Formula; Symmetry; Theory; Result
V2Bi3NaO10; P1; r²SCAN; "bulk modulus divided by modulus of rigidity 1.69; longitudinal speed of sound 3.51 km s⁻¹; transverse speed of sound 2.02 km s⁻¹; mean sound speed 2.25 km s⁻¹; TD 271 K; κ_min 0.69 W/m-K"
Ni2YLa3; C2/m; r²SCAN; "Fermi-level DOS projected onto La 5d orbitals (per eV per La atom) 1.00; Fermi-level DOS projected onto La 4f orbitals (per eV per La atom) 0.087; Fermi-level DOS projected onto Y 4d orbitals (per eV per Y atom) 0.74; Fermi-level DOS projected onto Ni 3d orbitals (per eV per Ni atom) 0.25"